DFT results

B2 Co2 U1 in I4/mmm / DFT-r2SCAN / ΔE$_{f}$ -0.37 eV/atom
Hf5 N4 Te3 in P$\bar{6}$m2 / DFT-r2SCAN / ΔE$_{f}$ -1.48 eV/atom
Ga15 Pb1 Sb15 Sn1 in Cm / HSEsol / ρ 5.81 g cm⁻³ / energy above the lowest-energy combination of other phases 36 meV per atom
Ge1 Pd6 Pt1 Te2 (105) surface in I4mm / DFT-r2SCAN / surface energy σ 0.63 J/m^2
S3 Se1 Zn4 in P$\bar{4}$3m / r²SCAN+rVV10 / net magnetic moment μ 0.00 μB/atom
Hf16 Mg15 N32 Zr1 in P$\bar{4}$m2 / DFT-r2SCAN / cell volume per atom 11.2 Å³/atom
Ag20 Co17 Ga1 Ge3 in P$\bar{3}$ / DFT-r2SCAN / ρ 9.68 g cm⁻³ / energy above the lowest-energy combination of other phases 88 meV per atom / atomisation energy per atom 3.65 eV/atom / N(E$_{F}$) 0.48 per eV per atom
Ge3 Mg4 Sr1 in P4/mmm / DFT-r2SCAN / incompressibility 53 GPa
In2HfO5 in Pnma / DFT-r2SCAN / ΔE$_{f}$ -2.47 eV/atom
Ge1 Hg2 Se1 Te3 in P$\bar{4}$ / DFT-r2SCAN / cell volume per atom 32.0 Å³/atom
C14 zirconium dialuminide, slab: large / DFT-r2SCAN / E$_{ads}$(H) from r2SCAN -0.81 eV / E$_{ads}$(N) from r2SCAN -2.11 eV / r2SCAN adsorption energy of H relative to that of N 1.30 eV
C5 Hf6 Hg4 in P$\bar{3}$m1 / DFT-r2SCAN / ΔE$_{f}$ -0.77 eV/atom
Ra3 Se1 Si3 Sn1 in Cc / r²SCAN+rVV10 / cell volume per atom 34.1 Å³/atom
rock-salt TaC in Fm-3m, interstitial H / DFT-r2SCAN / relaxation volume of one H interstitial 3.9 Å^3 / Δμ$_{tot}$ of the cell upon incorporation of a single H atom 0.00 Bohr magnetons
cesium nitrite in P3$_{1}$21 / DFT-r2SCAN / ρ 3.70 g cm⁻³ / energy above the lowest-energy combination of other phases -3 meV per atom / atomisation energy per atom 3.78 eV/atom; vs lab value: CsNO2 (cubic, Pm-3m): density = 3.5 g/cm³
N1 O1 Ti2 in P6$_{3}$/mmc / DFT-r2SCAN / ΔE$_{f}$ -2.32 eV/atom